Calculated properties

When the reaction in water with H2O and Si(OH)3(OGe(OH)3) as reactants and Si(OH)4 and Ge(OH)4 as products (1 M undissociated species in pure water, implicit solvent only) is calculated with DLPNO-CCSD(T)/CBS//B3LYP-D4 plus ωB97M-V/SMD solvation (remark: checked against only a few measurements), the ΔrG(25 °C) is -4.2 kJ/mol.
We ran ωB97M-V/SMD//B3LYP-D4 on the aqueous reaction SiHF2(GeH3) + H2O2 → H2O + SiF2(OH)(GeH3) (undissociated molecules at 1 mol/L in pure water, no explicit solvent) (remark: checked against only a few measurements) and found that its ΔrG(25 °C) is -452.6 kJ/mol and its reaction energy (electronic, no ZPE or thermal corrections) is -470.2 kJ/mol.
When H2O + SiHF2(OH) → SiF2(OH)2 + H2 (in water) (1 M undissociated species in pure water, implicit solvent only) is calculated with ωB97M-V/SMD//B3LYP-D4 (remark: checked against only a few measurements), the ΔrG(25 °C) is -86.0 kJ/mol and the reaction energy (electronic, no ZPE or thermal corrections) is -72.6 kJ/mol.
When CH3C(O)OOH + SiH(OH)(PH2)(SiH3) → CH3COOH + Si(OH)2(PH2)(SiH3) (in water) (1 M undissociated species in pure water, implicit solvent only) is calculated with LC-ωPBE-D3(BJ)/SMD//B3LYP-D4 (remark: checked against only a few measurements), the ΔrG(25 °C) is -441.5 kJ/mol.
We ran DLPNO-CCSD(T)/CBS//B3LYP-D4 plus ωB97M-V/SMD solvation on the aqueous reaction HF + GeF2(SiH3)2 → GeF3(SiH3) + SiH4 (undissociated molecules at 1 mol/L in pure water, no explicit solvent) (remark: checked against only a few measurements; the continuum hydrates HF too weakly) and found that its ΔrG(25 °C) is -50.5 kJ/mol.
When H2O2 + GeH2(OH)(SiH3) → H2O + GeH2(OH)(OSiH3) (in water) (1 M undissociated species in pure water, implicit solvent only) is calculated with ωB97M-V/C-PCM//B3LYP-D4 (remark: checked against only a few measurements), the ΔrG(25 °C) is -449.1 kJ/mol.
When the aqueous reaction HF + Si(OH)3(NHSiF3) → SiF4 + Si(OH)3(NH2) (undissociated molecules at 1 mol/L in pure water, no explicit solvent) is calculated with PBE0-D3(BJ)/SMD//B3LYP-D4 (remark: checked against only a few measurements; the continuum hydrates HF too weakly), the ΔrG(25 °C) is -40.6 kJ/mol.
When the reaction in water with NH2OH and Si(OH)3(OAl(OH)2(H2O)) as reactants and Al(OH)2(ONH2)(H2O) and Si(OH)4 as products (1 M undissociated species in pure water, implicit solvent only) is calculated with PBE0-D3(BJ)/SMD//B3LYP-D4 (remark: checked against only a few measurements), the ΔrG(25 °C) is -9.3 kJ/mol.
When the aqueous reaction SiHF2(GeH3) + H2O → SiHF2(OH) + GeH4 (undissociated molecules at 1 mol/L in pure water, no explicit solvent) is calculated with r²SCAN-D4/SMD//B3LYP-D4 (remark: checked against only a few measurements), the ΔrG(25 °C) is -115.8 kJ/mol.
We ran LC-ωPBE-D3(BJ)/SMD//B3LYP-D4 on Si(OH)3(SiH2CH3) + H2O → SiH3(CH3) + Si(OH)4 (in water) (1 M undissociated species in pure water, implicit solvent only) (remark: checked against only a few measurements) and found that its ΔrG(25 °C) is -118.9 kJ/mol.
We ran DLPNO-CCSD(T)/CBS//B3LYP-D4 plus ωB97M-V/SMD solvation on the aqueous reaction H3PO4 + Ti(OH)3(OSi(OH)3) → Si(OH)3(OP(O)(OH)2) + Ti(OH)4 (1 M undissociated species in pure water, implicit solvent only) (remark: checked against only a few measurements) and found that its ΔrG(25 °C) is 14.5 kJ/mol.
When HF + Ge(OH)2(OGeH3)2 → GeH3(OH) + GeF(OH)2(OGeH3) (in water) (1 M undissociated species in pure water, implicit solvent only) is calculated with r²SCAN-D4/SMD//B3LYP-D4 (remark: checked against only a few measurements; the continuum hydrates HF too weakly), the ΔrG(25 °C) is -27.5 kJ/mol.
When the conversion of H2SO4 and Si(OH)3(OSiH3) to Si(OH)3(OS(O)2(OH)) and SiH3(OH) in aqueous medium (1 M undissociated species in pure water, implicit solvent only) is calculated with ωB97M-V/C-PCM//B3LYP-D4 (remark: checked against only a few measurements), the ΔrG(25 °C) is 19.7 kJ/mol.
We ran ωB97M-V/SMD//B3LYP-D4 on the aqueous reaction HOOCCOOH + Hf(OH)3(OHf(OH)3) → Hf(OH)3(OC(O)(C(O)(OH))) + Hf(OH)4 (1 M undissociated species in pure water, implicit solvent only) (remark: checked against only a few measurements) and found that its ΔrG(25 °C) is -2.2 kJ/mol and its reaction energy (electronic, no ZPE or thermal corrections) is 8.0 kJ/mol.
When Si(CH3)(NH2)2(NHSiH3) + HF → SiF(CH3)(NH2)2 + SiH3(NH2) (in water) (1 M undissociated species in pure water, implicit solvent only) is calculated with LC-ωPBE-D3(BJ)/SMD//B3LYP-D4 (remark: checked against only a few measurements; the continuum hydrates HF too weakly), the ΔrG(25 °C) is -82.3 kJ/mol.
When HF + SiH(SiH3)(OSiH3)2 → SiHF(OSiH3)2 + SiH4 (in water) (1 M undissociated species in pure water, implicit solvent only) is calculated with ωB97M-V/SMD//B3LYP-D4 (remark: checked against only a few measurements; the continuum hydrates HF too weakly), the ΔrG(25 °C) is -167.2 kJ/mol and the reaction energy (electronic, no ZPE or thermal corrections) is -161.9 kJ/mol.
When H2O2 + SiH(OH)(GeH3)2 → H2O + Si(OH)2(GeH3)2 (in water) (1 M undissociated species in pure water, implicit solvent only) is calculated with LC-ωPBE-D3(BJ)/SMD//B3LYP-D4 (remark: checked against only a few measurements), the ΔrG(25 °C) is -433.8 kJ/mol.
When HF + InCl2(AsH2)(H2O) → AsH3 + InFCl2(H2O) (in water) (1 M undissociated species in pure water, implicit solvent only) is calculated with ωB97M-V/C-PCM//B3LYP-D4 (remark: checked against only a few measurements), the ΔrG(25 °C) is 18.4 kJ/mol.
We ran ωB97M-V/SMD//B3LYP-D4 on the aqueous reaction H2O + [PH(O)2(OPH(O)2)]²⁻ → [PH(O)2(OH)]⁻ + [PH(O)2(OH)]⁻ (undissociated molecules at 1 mol/L in pure water, no explicit solvent) (remark: checked against only a few measurements; continuum solvation is poor at so high a charge) and found that its ΔrG(25 °C) is -12.5 kJ/mol and its reaction energy (electronic, no ZPE or thermal corrections) is 1.8 kJ/mol.
We ran DLPNO-CCSD(T)/CBS//B3LYP-D4 plus ωB97M-V/SMD solvation on HF + SiF3(SiH2OH) → SiHF3 + SiH2F(OH) (in water) (1 M undissociated species in pure water, implicit solvent only) (remark: checked against only a few measurements; the continuum hydrates HF too weakly) and found that its ΔrG(25 °C) is -162.2 kJ/mol.
We ran DLPNO-CCSD(T)/CBS//B3LYP-D4 plus ωB97M-V/SMD solvation on the aqueous reaction H2O + GeH(OH)2(SiH3) → GeH(OH)3 + SiH4 (undissociated molecules at 1 mol/L in pure water, no explicit solvent) (remark: checked against only a few measurements) and found that its ΔrG(25 °C) is -36.7 kJ/mol.
When the aqueous reaction HF + SiF(GeH3)3 → SiF2(GeH3)2 + GeH4 (undissociated molecules at 1 mol/L in pure water, no explicit solvent) is calculated with DLPNO-CCSD(T)/CBS//B3LYP-D4 plus ωB97M-V/SMD solvation (remark: checked against only a few measurements; the continuum hydrates HF too weakly), the ΔrG(25 °C) is -111.4 kJ/mol.
When HF + Si(OH)2(GeH3)2 → SiF(OH)2(GeH3) + GeH4 (in water) (1 M undissociated species in pure water, implicit solvent only) is calculated with ωB97M-V/SMD//B3LYP-D4 (remark: checked against only a few measurements; the continuum hydrates HF too weakly), the ΔrG(25 °C) is -146.1 kJ/mol and the reaction energy (electronic, no ZPE or thermal corrections) is -138.9 kJ/mol.
When CH3C(O)OOH + Si(OH)3(SnH3) → CH3COOH + Si(OH)3(OSnH3) (in water) (1 M undissociated species in pure water, implicit solvent only) is calculated with DLPNO-CCSD(T)/CBS//B3LYP-D4 plus ωB97M-V/SMD solvation (remark: checked against only a few measurements), the ΔrG(25 °C) is -483.3 kJ/mol.